Simulation summary

Formula & Symmetry & Functional & Mean atomic volume [Å3/atom] \\
\hline
KAgTeI$_{6}$ & P312, #149 & r²SCAN+rVV10 & 42.0 \\